TiN(001)/a-HfO2/a-SiO2/TiN(001) with 1.7 nm⁻² of excess O, N atom (bonded to 5 Ti at 2.06 to 2.15 Å; 2.4 Å from the defect's centre; in the electrode's outer plane against the amorphous HfO2) at Al on Hf's site (2.4 Å into the amorphous HfO2 from the electrode's outer plane) in a stack / r2SCAN ΔSCF (remark: atoms' shifts narrowly missed their lab check; one small model of the interface; includes a wider rearrangement of the stack) / N 1s core-level shift (CLS) referenced to the same atom in the defect-free cell -0.12 eV
tetragonal lead titanium oxide, Fe interstitial defect (Fe_i) / HSE06 (remark: this charge state isn't settled) / d_NN(Fe–O) at q = +3 1.81 angstrom / d_NN(Fe–O) at q = +2 1.87 angstrom / d_NN(Fe–O) at q = +1 1.97 angstrom / d_NN(Fe–O) at q = 0 2.01 angstrom
reaction Co(iPr-amd)* → Co(CH3CH(CH3)NC(CH3)NC(CH3)CH3)* + H* on Co/Si-terminated CoSi(100), iPr-amd: N,N'-diisopropylacetamidinate / harmonic transition-state theory on r2SCAN+rVV10//rev-vdW-DF2 (remark: the same calculation in rev-vdW-DF2 missed its lab check on barriers; the energy of spin polarization is rev-vdW-DF2's; the barrier may be too low, as DFT didn't follow the whole path; the slab's lower magnetic state isn't used) / log₁₀ of the forward rate constant k_f (s⁻¹) at 200 °C 1.3 / log₁₀ of the forward rate constant k_f (s⁻¹) at 300 °C 3.4 / log₁₀ of the forward rate constant k_f (s⁻¹) at 400 °C 4.9 / lg(k_rev/s⁻¹) at 300 °C, site-normalised, unit coverages 3.3
the gas-phase ion-pair formation e⁻ + SbO(OH) → SbO⁺ + OH⁻ + e⁻ / CCSD(T)//ωB97X-D3(BJ) (remark: not checked against measurements) / thermochemical threshold E_th(0 K) 9.90 eV
clean (100)-oriented TiN surface, reaction Mo(cht)(CO)3 → Mo(cht)(CO)2* + CO* (Mo(cht)(CO)3 = tricarbonyl(cycloheptatriene)molybdenum), 1.16 nm² supercell / r2SCAN+rVV10 (remark: not checked against measurements) / reaction energy before product desorption, relative to the separated reactants, with the surface annealed -2.63 eV
elementary step HF* → F* + H* on O/Rh(111) (O precoverage 11.9 nm⁻²), surface cell area 1.01 nm² / rev-vdW-DF2 (remark: not checked against measurements) / ΔE_r (each adsorbed species calculated separately) 0.72 eV
perovskite cell of 4 SrTiO3 units with 3 of its strontium atoms replaced by barium, lowest arrangement found, (111) film at 0% biaxial strain, space group Pm / r2SCAN+rVV10 (remark: not checked against measurements; for one orientation of the dopants) / average bond length at the Ba sites 2.818 angstrom / minimum bond length around Ba 2.750 angstrom / ECN of Ba 11.9 / largest barium shift from the ideal position 0.09 angstrom / average bond length at the Sr sites 2.780 angstrom / minimum bond length around Sr 2.693 angstrom
thermal ALD of Ir on Ir(111) from Ir(C2H4)2Cp, then CH3CH2I, then H2, doses: 10 Pa for 2 s then 100 Pa for 10 s then 100 Pa for 10 s, with 5 s purges / a mean-field microkinetic model on RPBE//rev-vdW-DF2 (worse than guessing on published processes) (remark: this model missed its lab check; the model has no sink for the precursor's carbon, so any that stays limits growth; no growth of Ir, with solid C favoured; that may be false, as this functional puts deposition too far uphill; not yet steady) / net Ir growth per cycle at 300 °C 0.00 atoms/nm²
wurtzite AlN with In on 4.17% of the cation sites and Y on 4.17% of the cation sites, stress-free, one quasi-random Al44In2Y2N48 cell / PBEsol (remark: the same calculation in r2SCAN+rVV10 missed its lab check) / ε_∞,⊥ 4.81 / high-frequency relative permittivity ε_∞ along c 5.02
octafluorocyclobutane adsorbed on α-cristobalite SiO2(101) with 2.4 OSiMe3 and 2.4 OH per nm², associative (non-dissociative) adsorption at 0.61 nm⁻² / r2SCAN+rVV10 (remark: distant slab atoms move, so it may depend on the cell's size; one of several forms of this termination) / shortest non-bonded adsorbate F to surface H distance 2.41 angstrom
cubic copper (Cu) (Fm-3m, no. 225), Cd substitutional (Cd_Cu) / PBEsol (remark: this method missed its lab check) / hydrostatic strain-induced shift in formation energy at ΔV/V = -1.5% 130 meV / hydrostatic strain-induced shift in formation energy at ΔV/V = +1.5% -124 meV / E_f(ε) − E_f(0) for biaxial strain ε = -2% in the (111) plane 224 meV / E_f(ε) − E_f(0) for biaxial strain ε = +2% in the (111) plane -212 meV / strain-induced shift in formation energy, uniaxial stress along [100], ε = -1% 14 meV / strain-induced shift in formation energy, uniaxial stress along [100], ε = +1% -16 meV
NF3 adsorbed on the hydroxylated monoclinic ZrO2 (-111) surface (4.5 bridging OH/nm²), associative (non-dissociative) adsorption at 0.75 nm⁻² / r2SCAN+rVV10 (remark: at best metastable, as a reacted form is lower in r2SCAN+rVV10) / Bader charge on the adsorbate (net, positive for electron loss) -0.02 e / vacuum level shift ΔE_vac due to adsorption -0.06 eV
isolated system of one neutral rubidium atom and one neutral thallium atom, state: lowest found, energy reference: free atoms / scalar-relativistic PBE0 (remark: not checked against measurements) / E_int at R = 0.35 Å 10194.4 eV / E_int at R = 0.4 Å 7039.9 eV / E_int at R = 0.45 Å 4953.9 eV / E_int at R = 0.5 Å 3528.5 eV / E_int at R = 0.6 Å 1919.2 eV / E_int at R = 0.7 Å 1127.9 eV
gas-phase reaction GeH → Ge + H / a collision-limit estimate on r2SCAN-D4//PBE0-D3(BJ) (remark: not checked against measurements) / upper-limit estimate of log10(k_∞ / s⁻¹) at T = 200 °C -15.2 / upper-limit estimate of log10(k_∞ / s⁻¹) at T = 300 °C -9.9 / upper-limit estimate of log10(k_∞ / s⁻¹) at T = 400 °C -6.2
bare NiSi (010) substrate (Pnma axes, b < a, c), surface Ni atom (bonded to 4 Si, and to C and Zn of the adsorbate; 0.3 Å above the adsorbate-free surface's top heavy atom) beside intact adsorbed ZnMe2, surface concentration Γ = 0.89 nm⁻² / PBEsol ΔSCF on r2SCAN+rVV10 geometries (remark: its lab check passed, but had no case like this; the thin slab distorts; the surface is metastable, as it has a lower form; its calibration, in a metal, may not carry over; at best metastable, as a reacted form is lower) / Ni 2p3/2 core-level binding energy relative to E_F (calibrated against one experimental peak) 852.85 eV
dissociation of SiHBr* into SiBr* and H* on Si-terminated hexagonal MoSi2(10-11) / harmonic transition-state theory on rev-vdW-DF2 (remark: this method missed its lab check on barriers) / log₁₀ of the forward rate constant k_f (s⁻¹) at 200 °C 13.0 / log₁₀ of the forward rate constant k_f (s⁻¹) at 300 °C 13.1 / log₁₀ of the forward rate constant k_f (s⁻¹) at 400 °C 13.1 / lg(k_rev/s⁻¹) at 300 °C, site-normalised, unit coverages 8.5
W (Im-3m), Li on W's site / r2SCAN + defect scattering theory (remark: spin-orbit coupling would change it) / residual resistivity per atomic percent in the dilute limit 7.90 μΩ cm per at.%
reaction Ti(N(CH3)2)(Cp)* → Ti(Cp)* + N(CH3)2* on Al-terminated Al3Ti(110) / harmonic transition-state theory on RPBE//rev-vdW-DF2 (remark: the program warned about an electronic state) / log₁₀ of the forward rate constant k_f (s⁻¹) at 200 °C 5.9 / log₁₀ of the forward rate constant k_f (s⁻¹) at 300 °C 7.2 / log₁₀ of the forward rate constant k_f (s⁻¹) at 400 °C 8.1 / lg(k_rev/s⁻¹) at 300 °C, site-normalised, unit coverages 3.6
Si(100)-(2×1), with one Cl on each dimer atom, B2H6 adsorbed, 1.18 nm² cell, gas at 10 Pa / transition-state theory on HSE06-D3(BJ)//r2SCAN+rVV10 (remark: not checked against measurements) / base-10 logarithm of the equilibrium fractional coverage of the intact adsorbate at 250 °C, without reactions -8.6
gas-phase reaction SiBr3N(CH3)2 → CH3NCH2 + SiHBr3 / r2SCAN-D4//PBE0-D3(BJ) (remark: the same calculation in ωB97M-V missed its lab check on main-group barriers) / enthalpy barrier at 298 K for one step 289.5 kJ mol⁻¹
short-circuited Cr(001)/BaTiO3(001)/Cr(001) capacitor with a tetragonal P4mm film, 17 cation planes thick, ending in BaO, bcc Cr strained to fit the film, abrupt single-domain model, polarity named as it started / r2SCAN+rVV10 (remark: not checked against measurements) / mean out-of-plane polar shift between the cation and anion sublattices in the bulk 0.14 angstrom
first intermediate in the aqueous cleavage of the Si-O bond of SiF3-OSiH3 (a cluster model of SiO2) by HF with H3PO4, 3 further explicit waters, etchant at 1 mol/L, its parts already together, associative path; at this point: adduct / ωB97M-V/SMD//B3LYP-D4 / Si(central)–O(leaving) Wiberg index 0.67 / IAO partial charge of the central Si 2.05 e / leaving-oxygen IAO charge -1.00 e
amorphous Si3N4 with 4.3 NH2 and 4.3 NH per nm², reaction N-H* + Hf(NEtMe)4 → N-Hf(NEtMe)3* + HNEtMe (Hf(NEtMe)4 = tetrakis(ethylmethylamido)hafnium) at a full inhibitor layer of acetylacetone (enol) (bound by Hacac + NH2* → C5H7O2* + NH3; 3.4 per nm²), 1.16 nm² cell, gas at 10 Pa / transition-state theory on ωB97M-V//r2SCAN+rVV10 (remark: not checked against measurements; from a constrained structure, not a true saddle; its edge-sharing tetrahedra may be unusually reactive; one patch of a glass that a learned potential made; the slab has a lower form; with estimated vibrations) / log k (base 10, k in s⁻¹) for the surface reaction from the adsorbed state at 250 °C -59.8
Al(C2H5)2Cl adsorbed on Al-terminated γ-TiAl(110) / detailed balance with unit sticking on rev-vdW-DF2 (remark: this method missed its lab check on binding energies; some starts fell apart, so it may be short-lived) / log10 of the desorption rate constant in s⁻¹ at 200 °C 3.0 / log10 of the desorption rate constant in s⁻¹ at 300 °C 5.7 / log10 of the desorption rate constant in s⁻¹ at 400 °C 7.5
m-hafnium dioxide, B substituting for Hf (B_Hf), charge +1, spin 1, about C1 symmetry, nucleus: O with 3 Hf at 2.07 to 2.12 Å, 2.85 Å from the atom with the most spin / HSE06 (remark: a lower, rearranged state exists) / a_iso(¹⁷O) -5.16 MHz / axial component of the ¹⁷O hyperfine tensor, (A∥ − A_iso)/2 -3.13 MHz / ¹⁷O NQCC 1.39 MHz / EFG asymmetry (V_xx − V_yy)/V_zz 0.55 / spin density integrated over the atom's Voronoi cell 0.041 electrons / site-projected net spin of s character (PAW sphere) 0.002 electrons
transition state of the gas-phase protolysis Cu(acac)2 + N2H4 → Cu(NH2NH)(acac) + Hacac, doublet path; Hacac: acetylacetone (enol), acac: acetylacetonate / ωB97X-D3(BJ) / unsigned imaginary frequency ν_i 399 1/cm / Hirshfeld fragment charge (first reactant) -0.12 e / net unpaired spin population on the atoms from the first reactant 0.66
amorphous InGaZnO4, Ga atom (bonded to 5 O; 3.28 Å from the defect) at an O vacancy holding one H (charge -1; as H on metal; the missing O was bonded to 3 In and 1 Zn; nearest metals Zn at 1.5 Å, Zn at 1.7 Å, Zn at 1.8 Å, Zn at 2.4 Å and Zn at 3.2 Å) / HSE06 on r2SCAN geometries (remark: such values missed their lab check; a learned potential made the glass; metals trap two of the electrons, and in HSE06 such forms are almost never as stable as charge +1; includes a lasting rearrangement of the glass) / ⁷¹Ga quadrupolar coupling constant C_Q -19.9 MHz
molybdenum on the niobium sublattice at the 180-degree (11-20) domain wall in R3c-phase LiNbO3, Y-type wall, q = +1, defect at (0.5, 0.5, 0.5) in the rhombohedral cell of the paraelectric parent, 82 Å² of wall per defect / PBEsol on r2SCAN+rVV10 geometries (remark: not checked against measurements; uncorrected for its images' field, which can attract the wall) / trapping energy of the defect at the domain wall, positive if attractive 0.025 eV / absolute difference in defect energy between the two domains 0.003 eV
β-Ga2O3 (C2/m) with Zr on 2.5% of the Ga sites (9.5×10²⁰ cm⁻³), periodic array of neutral dopants, site beside 6 O, at the undoped r2SCAN lattice, site symmetry m / r2SCAN (remark: not checked against measurements) / mean Zr nearest-neighbour bond length 2.093 angstrom / shortest bond length around Zr 2.016 angstrom / longest bond length around Zr 2.184 angstrom / displacement Δr of Zr relative to the host lattice site 0.12 angstrom / average nearest-neighbor distance of the replaced atom in the undoped crystal 1.998 angstrom
amorphous Ga2O3, O atom (neighbours Ga at 1.88 Å (which has 4 O), Ga at 1.91 Å (5 O), Ga at 2.01 Å (5 O); 2.56 Å from the defect) at an O vacancy (charge +1; the missing O was bonded to 3 Ga; nearest metals Ga at 1.7 Å, Ga at 2.0 Å, Ga at 2.8 Å, Ga at 3.1 Å and Ga at 3.4 Å) / r2SCAN (remark: not checked against measurements; a learned potential made the glass; it may ionize in a larger cell; this form is never the stable one in HSE06) / isotropic component of the ¹⁷O hyperfine tensor -202 MHz / ¹⁷O hyperfine coupling A_xx (smallest-magnitude principal value) -190 MHz / ¹⁷O hyperfine tensor eigenvalue of second-largest magnitude -191 MHz / ¹⁷O hyperfine tensor eigenvalue of greatest magnitude -223 MHz
gas-phase formation of CH3N(CH3)SiH2SiH3 and H2 from SiH3N(CH3)2 and SiH4 by silylation / CCSD(T)//ωB97X-D3(BJ) (remark: not checked against measurements) / enthalpic barrier at 298 K from infinitely separated reactants along the singlet reaction path 238.9 kJ mol⁻¹
extra Rh atom in amorphous fluorosilicate glass (SiOF) with 7% F, charge state q = 0, arithmetic mean over cells / r2SCAN+rVV10 on r2SCAN geometries (remark: not checked against measurements; the glass is a bond-switching model) / diffusion barrier for 10 Å of travel starting at the global-minimum site 0.82 eV